Calculated properties

Compound & Symmetry & System & Functional & Remark & Isotropic ¹⁹³Ir hyperfine coupling a [MHz] \\
\hline
diamond cubic Si & Fd-3m & Ir on Si's site, charge 0, spin 1/2, about C3v symmetry, nucleus: Ir with 4 Si at 2.31 to 2.34 Å, part of the defect and with the most spin & HSE06 & transition-metal guests' couplings missed their lab check; much of the isotropic part may be the PAW potential's error; the PAW potential made test molecules' isotropic parts too large; the orbital term is left out, and may be large; the isotropic part lacks core polarization; in a test radical the isotropic part was over 25% off the all-electron value & -14.9 \\